Compound & Space group & Case & Method & Remark & P 2p core-level shift relative to the perfect crystal [eV] \\
\hline
zinc-blende InP & F-43m & P on In's site next to S on P's site, charge +1, atom: P with 3 P at 2.25 Å, part of the defect & HSE06 ΔSCF on r2SCAN geometries & such values missed their lab check, which had only other elements; one k-point can split like atoms by about 0.3 eV & 1.89 \\